Simulation summary

We ran PBE on Pt1 Zn1 (P6$_{3}$/mmc) (using the PtSn cell parameters) (remark: doubtful) and found that its DOS near E$_{F}$ (about ±0.2 eV) is 0.345 states/eV per atom.